DFT results

r2SCAN+rVV10 gives MoO2Cl2 adsorbed on a full inhibitor layer of ethanol (bound by EtOH + OH* → C2H5O* + H2O; 4.5 per nm²) on hydroxylated monoclinic ZrO2 (-111) surface with a bridging OH density of 4.5 nm⁻² (slab cell with a surface area of 1.33 nm²) a minimum interatomic distance between Cl of the adsorbed molecule and Zr of the substrate surface of 2.68 angstrom, a minimum interatomic distance between O of the adsorbed molecule and Zr of the substrate surface of 2.25 angstrom, a minimum interatomic distance between Mo of the adsorbed molecule and O of the substrate surface of 2.01 angstrom, a precursor Mo height relative to the top of the undisturbed layer (highest heavy atom) of -1.4 angstrom and an adsorbate net charge from Bader analysis of -0.29 e.